Calculated properties

solid Al2Cu2(OiPr)10, disordered molecular crystal modeled as ordered, space group P21/c, 2 formula units in the primitive cell / rev-vdW-DF2 / nearest Al–C distance between neighboring molecules: 4.35 Å